Computed values

Formula & Case & Method & Remark & E_vac − E_VBM [eV] \\
\hline
S₂Sn & 2D sheet, both in-plane lattice constants changed by +0.75% & DFT-PBEsol & - & 6.87 \\
S₃SeSn₂ & 2D sheet & DFT-r2SCAN & doubtful & 6.54 \\